Computed values

According to HISS, a regular Si-Si bond with added H and F near the interface of Si4O5N2 on Si(001) (1.0 angstroms inside the silicon from interface 1) (remark: one site in one model; a metastable level in HSE06; its rebonding leaves an atom further out short of a bond; the defect moves or rebonds away from this site; the same calculation in HSE06 missed its lab check) has a transition level above valence band of Si (+2/+1) of 0.82 eV.
At the hybrid DFT (HSE06) level, a Si vacancy near the interface of HfO$_2$/SiO$_2$ on Si (110) (0.8 Å into the Si from interface 1, the upper (110) face of Si against SiO2, at a site bonded to 1 O + 3 Si) (remark: one site in one model; one charge is only metastable; includes a wider rearrangement of the stack; this method missed its lab check) shows a transition level above valence band of Si (+1/0) of -0.28 eV, a transition level below conduction band of Si (+1/0) of 1.41 eV, a transition level above valence band of amorphous SiO2 (+1/0) of 3.26 eV, a transition level below conduction band of amorphous SiO2 (+1/0) of 4.22 eV, a transition level above valence band of amorphous HfO2 (+1/0) of 2.57 eV and a transition level below conduction band of amorphous HfO2 (+1/0) of 2.98 eV.
At the DFT (r2SCAN) level, C occupying a lattice site of Si with additional H near the interface between a film of HfO$_2$ and its Si(001) substrate (3.2 Å below the upper HfO$_2$/Si(001) interface (interface 1), in the Si) (remark: one site in one model; one charge is only metastable; the passivant doesn't stay bonded at the defect; its depth differs with its charge; the same calculation in HSE06 missed its lab check) shows a transition level above valence band of Si (+1/0) of 1.12 eV and a transition level above valence band of Si (+1/-1) of 0.78 eV.
According to DFT (r2SCAN), interstitial titanium near the Si(001)/SiO$_2$ interface (model 2) (1.0 Å into the Si from interface 1, bonded to 3 O + 1 Si at charge +2, bonded to 3 O + 1 Si at charge -1) (remark: one site in one model; one charge is only metastable; not converged with the cell's size) has a transition level above valence band of Si (+2/+1) of -0.82 eV.
According to DFT (r2SCAN), interstitial hydrogen near the Si$_2$N$_2$O/Si(001) heterointerface (2.7 Å on the Si side of interface 1, coordinated by 1 N at charge +1 and by 1 Si at charge -1) (remark: one site in one model; its depth differs with its charge; the same calculation in HSE06 missed its lab check) has a transition level above valence band of Si (+1/-1) of 0.68 eV.
At the DFT (r2SCAN) level, N on Si's site near the interface of Si3N4 on Si(001) (9.0 Å into the Si from interface 2) (remark: one site in one model; the same calculation in HSE06 missed its lab check) shows a transition level above valence band of Si (0/-1) of 0.63 eV.